{"compound": "rutile TiO2 supercell (16 formula units) with 1 Ga and 1 V substituting for Ti atoms", "system": "lowest-energy configuration found, relaxed to zero stress, space group Cm, parent rutile axes with a ≤ b", "method": "PBEsol on r2SCAN+rVV10 geometries", "remark": "not checked against measurements", "mean Born effective charge of Ga along a [e]": 3.97, "mean Born effective charge of Ga along b [e]": 3.97, "mean Born effective charge of Ga along c [e]": 4.23, "mean Born effective charge of O along a [e]": -2.96, "mean Born effective charge of O along b [e]": -2.96, "mean Born effective charge of O along c [e]": -3.56}